Calculated properties

Q: What does LAK on r2SCAN geometries give for 4H-SiC (P63mc) at a substitutional Mg doping level of 7.6×10²⁰/cm³ (1.56% of Si lattice sites) (periodic array of neutral dopants, site beside 4 C (quasi-cubic), at the undoped r2SCAN lattice, site symmetry 3m, no spin-orbit coupling) (remark: not checked against measurements; another form is close in energy, and other methods may prefer it)?
A: The CBM energy of the doped crystal relative to the pristine CBM, after alignment at the host cores is 0.036 eV, the CBM spectral weight is 99 %, the proportion of the CBM wavefunction residing on Mg is 0.3 % and the difference in conduction band edge energy between spin channels (minority minus majority) is 0.000 eV.

Task: estimate the LAK on r2SCAN geometries result for indium-doped diamond (Fd-3m, 3.12% of C sites substituted, 5.5×10²¹ cm⁻³) (periodic array of neutral dopants, at the undoped r2SCAN lattice, no spin-orbit coupling) (remark: not checked against measurements; its carriers are neither clearly free nor bound).
Answer: CBM energy of the doped crystal relative to the pristine CBM, after alignment at the host cores 0.166 eV, CBM spectral weight 73 % and proportion of the CBM wavefunction residing on In 5.5 %

Task: estimate the TASK on r2SCAN geometries result for hexagonal SiC (4H, P6₃mc) with 3.0×10²¹ Mg atoms/cm³ occupying 6.25% of the Si positions (periodic array of neutral dopants, site beside 4 C (quasi-cubic), at the undoped r2SCAN lattice, site symmetry 3m, no spin-orbit coupling) (remark: not checked against measurements; another form is close in energy, and other methods may prefer it).
Answer: CBM energy of the doped crystal relative to the pristine CBM, after alignment at the host cores 0.127 eV, CBM spectral weight 96 %, proportion of the CBM wavefunction residing on Mg 0.9 % and difference in conduction band edge energy between spin channels (minority minus majority) 0.015 eV

Task: estimate the TASK on r2SCAN geometries result for Se-site-doped ZnSe (F-43m) with 3.4×10²⁰ As atoms per cm³ (1.56% of that sublattice) (periodic array of neutral dopants, at the undoped r2SCAN lattice, no spin-orbit coupling) (remark: not checked against measurements; its carriers are neither clearly free nor bound).
Answer: CBM energy of the doped crystal relative to the pristine CBM, after alignment at the host cores 0.030 eV, CBM spectral weight 99 %, proportion of the CBM wavefunction residing on As 0.6 % and difference in conduction band edge energy between spin channels (minority minus majority) 0.001 eV

Q: What does TASK on r2SCAN geometries give for 3C-SiC (F-43m) with Cd on 6.25% of the Si sites (3.0×10²¹ cm⁻³) (periodic array of neutral dopants, at the undoped r2SCAN lattice, no spin-orbit coupling) (remark: not checked against measurements; its carriers are neither clearly free nor bound)?
A: The CBM energy of the doped crystal relative to the pristine CBM, after alignment at the host cores is 0.380 eV, the CBM spectral weight is 86 %, the proportion of the CBM wavefunction residing on Cd is 7.7 % and the difference in conduction band edge energy between spin channels (minority minus majority) is 0.041 eV.